First-principles data

Ni8Ir (No. 139) | HSE06 | computed bandgap energy: 0.00 eV
PbMn3 (No. 221) | r²SCAN (remark: not the ground state) | computed bandgap energy: 0.00 eV
Si2CGe (No. 26), biaxial ε_∥ = -1%, (100) plane | r2SCAN-L | computed bandgap energy: 0.00 eV
Bi3Mg4Rb (No. 123) | HSE03 | computed bandgap energy: 0.89 eV
PtNi3Ta8 (No. 87) | HSE06 | computed bandgap energy: 0.00 eV
C3Cl6 (No. 2) | HSE06+D3(BJ) | computed bandgap energy: 4.52 eV
C6H10Cl4N4Pt (P-1), at 1 GPa | HSE06+D3 | computed bandgap energy: 3.86 eV
Ni3Pd7 (No. 12) | LDA | computed bandgap energy: 0.00 eV
Bi3Co2MnS6 (No. 12) | HSE06 | computed bandgap energy: 0.00 eV
Zn2Sn2TeSSe2 (No. 156), at a pressure of 2 GPa | HSE06 | computed bandgap energy: 0.23 eV
PrKS2 (No. 166), biaxial ε_∥ = +1.6%, (0001) plane | vdW-DF2 | computed bandgap energy: 0.00 eV
Ga4Ru2TaTi (No. 99), at the lattice parameters of TiTaRu2Al4 | HSE06 | computed bandgap energy: 0.00 eV
V2MoTaGeSi (No. 6), at the lattice parameters of ZrTaV2GeSi | r²SCAN | computed bandgap energy: 0.00 eV
Al3InP4 (No. 69), at the lattice parameters of InAl3As4 | HSE06 | computed bandgap energy: 0.00 eV
Cd2Li2PSb (No. 160) | N12-SX | computed bandgap energy: 0.48 eV
Pb7Se3Te4 (No. 166), ordered R-3m structure with 14% unlike-atom pairs | vdW-DF-C09 | computed bandgap energy: 0.53 eV